First-principles data

We ran PET-MAD on the YNiGa(1 0 1) surface (space group Pnma) and found that its machine learning force field (MLFF) energy of nondissociative CO adsorption at MLFF-relaxed geometries is -2.23 eV.